Simulation summary

DFT-r2SCAN predicts that ZnMn₂CrN in P4/mmm, No. 123 has a principal EFG component V_zz at the Cr site of -8.55 ×10²¹ V/m², a η of the EFG at Cr of 0.00, a modulus of the chromium nuclear quadrupole coupling e²Qq/h of 31.0 MHz, a highest NQR transition frequency for Cr of 15.5 MHz, a principal EFG component V_zz at the Mn site of -6.21 ×10²¹ V/m² and a η of the EFG at Mn of 0.28.
DFT-r2SCAN gives LaCu13 in Fm-3c (remark: metallic, and in good metals electrons carry most of the heat) a B/G of 3.11, a longitudinal acoustic velocity of 4.70 km s⁻¹, a S-wave velocity V_S of 2.23 km s⁻¹, an average sound velocity of 2.51 km s⁻¹, a θ_Debye of 313 K and a κ_min of 0.90 W/(m·K).
DFT-HSE06 predicts that Ce₂LiCs₃Se₆ in C2/m, No. 12 has a theoretical energy gap of 2.0 eV.
DFT-r2SCAN predicts that Sc2Pt2InGa3 in Cm has a ρ × λ (worst axis) of 25.3 ×10⁻¹⁶ Ω m².